| Formula | Space group | Case | experimental value | Method | Remark | Result |
|---|---|---|---|---|---|---|
| C28H22O2S4 | P21/c | at 4 GPa | - | rVV10 | - | computed smallest direct gap 1.199 eV |
| Y₂NdO₄Cl | P4/mmm, #123 | - | - | HSE06 | - | net spin moment 0.4 Bohr magnetons per atom |
| Ca3Ga | P4/mmm | - | - | PET-OMat-S (machine-learned potential) | - | E_f -0.2 eV atom⁻¹ |
| A15 IrTi₃ | Pm3̄n, #223 | +2.25% [110] uniaxial strain, lateral dimensions fixed | - | HSE06 | - | strain energy 2.556 meV atom⁻¹; longitudinal stress in uniaxial tension (+) or compression (−) 3.272 GPa |
| Bi₂O₂Se | I4/mmm, #139 | ε_[100] = -0.8%, uniaxial | - | revPBE0 | - | computed energy band gap 1.8 eV |
| sodium silver ruthenium chloride NaAgRuCl₆ | P312, #149 | - | - | PBEsol | - | E_f -0.8 eV atom⁻¹ |
| PtPd₂In intermetallic | P4/mmm, #123 | - | - | LDA | - | cell volume per atom 15 Å³ per atom |
| ordered Sn₂CdS₁.₅Te₁.₅ | P3m1, #156 | - | - | PBEsol | - | cell volume per atom 26 Å³ per atom |
| CsTlF2 | Amm2 | - | - | HSE06 | - | computed smallest direct gap 4.388 eV |
| CoPtNi intermetallic | P3m1, #156 | -1.5% equibiaxial strain in (112̄0) | - | PBEsol | - | net spin moment 0.9 Bohr magnetons per atom |
| Mg4In3Cd | P4/mmm | - | - | PET-OMat-S (machine-learned potential) | doubtful: it relaxed to a cell whose proportions differ from the given one's by over 8% | lowest zone-center optical phonon frequency (negative if imaginary) 31.39 cm⁻¹ |
| orthorhombic Cr₂B | - | - | - | SOGGA | - | density of states within about 0.4 eV of the Fermi energy 0.818 states/eV per atom |
| AlB2-type ZrB2 | P6/mmm | +2% uniaxial strain along [0001], other dimensions held | - | PBEsol | - | density of states within about 0.2 eV of the Fermi energy 0.105 states/eV per atom; strain energy 5.485 meV atom⁻¹; longitudinal stress in uniaxial tension (+) or compression (−) 8.617 GPa |
| Nb₂SSi | P6₃/mmc, #194 | - | - | MS2 | - | cell volume per atom 16 Å³ per atom |
| lithium cadmium aluminum telluride LiCdAlTe₃ | Cm, #8 | - | - | PBEsol | - | density 4.734 g/cm^3; average nearest-neighbour interatomic distance 2.651 Å; a-axis lattice constant 14.72 Å; b 4.385 Å; lattice constant c 6.371 Å; β (conventional cell) 115.5 deg |
| ordered TiCo₂Ga₀.₅Al₀.₅ | P4/mmm, #123 | - | - | PBEsol+DMFT | - | largest long-lived d-shell local moment in the paramagnetic state 0.292 μB; largest instantaneous d-shell magnetic moment 1.595 μB; mass enhancement m*/m 1.555 |
| BaPdPb₃ intermetallic | I4mm, #107 | - | - | vdW-DF-C09 | - | computed energy band gap 0.0 eV |
| LiSmAu2P2 | P-3m1 | - | - | WC | - | density of states within about 0.2 eV of the Fermi energy 1.395 states/eV per atom; spin polarisation in the vicinity of the Fermi level 85.45 %; maximum atom-resolved spin moment 5.457 μB |
| MoIr intermetallic | Pm3̄m, #221 | - | - | PBEsol | - | E_f 0.3 eV atom⁻¹ |
| monoclinic Y₂O₃ | - | - | refractive index = 1.97 (B-type, at 589 nm, only one index listed) | HSE06 | - | strong-absorption edge at α = 10 × 10⁴ cm⁻¹ 6.491 eV; optical reflectivity at a wavelength of 589 nm 10.51 %; refractive index n (λ = 589 nm) 1.960; 589 nm extinction coefficient 0.000; refractive index n (λ = 193 nm) 2.540; 193 nm extinction coefficient 0.113 |
| GaAlSb2 | P63mc | - | - | rev-vdW-DF2 | - | cell volume per atom 28 Å³ per atom |
| GaAuGeSe₄ | I4̄, #82 | - | - | LDA | - | E_f -0.3 eV atom⁻¹ |
| C₂₀H₈N₂S₄ | P2₁, #4 | pressure: 6 GPa | - | r²SCAN+D3(BJ) | - | me* 5.06 m_0 |
| FeIrPt₆ intermetallic | I4/mmm, #139 | -1% equibiaxial strain in (001) | - | r2SCAN | - | net spin moment 0.6 Bohr magnetons per atom |